[r²SCAN+rVV10] (V_S + H) near the interface of monolayer MoS2 with an overlying amorphous HfO2 film, 1.5 Å from interface 1 in monolayer MoS2 (remark: one site in one model; shallow levels aren't counted; the passivant doesn't stay bonded at the defect; its depth differs with its charge; a broken-symmetry spin state): q_stable at EF = EV(monolayer MoS2) = 1 e, net charge of the most stable defect state when the Fermi level is aligned with the CBM of the MoS2 monolayer = -1 e